Calculated properties

| formula | space group | method | F_vib including zero-point energy at 50 K [meV/atom] | F_vib including zero-point energy at 100 K [meV/atom] | F_vib including zero-point energy at 200 K [meV/atom] | F_vib including zero-point energy at 298 K [meV/atom] | F_vib including zero-point energy at 600 K [meV/atom] | F_vib including zero-point energy at 1000 K [meV/atom] |
|---|---|---|---|---|---|---|---|---|
| RbFe(SO4)2 | P-3 | r2SCAN+U | 89 | 86 | 76 | 59 | -25 | -188 |